Within DFT-r2SCAN, a-Ta–Hf–Y–O (13.9 at.% Ta, 10.4 at.% Hf, 8.1 at.% Y and 67.6 at.% O) (remark: a learned potential made the glass) is found to have a static dielectric constant of 19.464.
A N_i center in a-Sc2O3 (site average) was studied in DFT-HSE06 (remark: this method failed its lab check; a learned potential made the glass), where its transition level above valence band (+1/0) equals 2.52 eV, its transition level below conduction band (+1/0) equals 2.95 eV, its transition level above valence band (0/-1) equals 2.65 eV, its transition level below conduction band (0/-1) equals 2.81 eV, its transition level above valence band (-1/-2) equals 3.34 eV and its transition level below conduction band (-1/-2) equals 2.13 eV.
Within r2SCAN+rVV10, amorphous Ga14Ge11S75 (remark: a learned potential made the glass; this method failed its lab check; its conductivities tend to be low) is found to have a Allen-Feldman thermal conductivity (100 K) of 0.160 W/(m K), a Allen-Feldman thermal conductivity (150 K) of 0.177 W/(m K), a Allen-Feldman thermal conductivity (200 K) of 0.185 W/(m K), a Allen-Feldman thermal conductivity (250 K) of 0.189 W/(m K), a Allen-Feldman thermal conductivity (400 K) of 0.194 W/(m K) and a Allen-Feldman thermal conductivity (500 K) of 0.196 W/(m K).
Within r2SCAN+rVV10, a-Al–Si–O (36.2 at.% Al, 3.1 at.% Si and 60.6 at.% O) (remark: a learned potential made the glass) is found to have a Cahill-Pohl minimum thermal conductivity at 300 K of 1.5 W/(m K), a Cahill-Pohl minimum thermal conductivity at high temperature of 2.0 W/(m K), a longitudinal speed of sound of 8.02 km/s and a transverse speed of sound of 4.50 km/s.
a-InSbTeSe (atomic ratio In:Sb:Te:Se = 8:7:61:24) was studied in r2SCAN+rVV10 (remark: a learned potential made the glass), where its density equals 5.639 g/cm³, its Young's modulus equals 21.126 GPa, its mean coordination equals 2.563, its mean bond length equals 2.769 Å and its formation energy equals -0.047 eV/atom.
a-Hf–Al–O–N (36.2 at.% Hf, 2.7 at.% Al, 30.6 at.% O and 30.6 at.% N) was studied in r2SCAN+rVV10 (remark: a learned potential made the glass), where its electronic dielectric constant equals 5.98 and its static dielectric constant equals 25.8.
amorphous Ti64Si36 oxide was studied in r2SCAN+rVV10 (remark: a learned potential made the glass; this method failed its lab check; its conductivities tend to be low), where its Allen-Feldman thermal conductivity (100 K) equals 0.470 W/(m K), its Allen-Feldman thermal conductivity (150 K) equals 0.671 W/(m K), its Allen-Feldman thermal conductivity (200 K) equals 0.816 W/(m K), its Allen-Feldman thermal conductivity (250 K) equals 0.922 W/(m K), its Allen-Feldman thermal conductivity (400 K) equals 1.11 W/(m K) and its Allen-Feldman thermal conductivity (500 K) equals 1.17 W/(m K).
a-Al–Si–O–N (36 at.% Al, 4.9 at.% Si, 49.6 at.% O and 9.5 at.% N) was studied in DFT-r2SCAN (remark: a learned potential made the glass), where its static dielectric constant equals 8.403.